DFT results

Calculations on Sn3As4 (space group P-43m) (3 GPa) with GGA-PBEsol yield an electron effective mass of 0.24 m_0.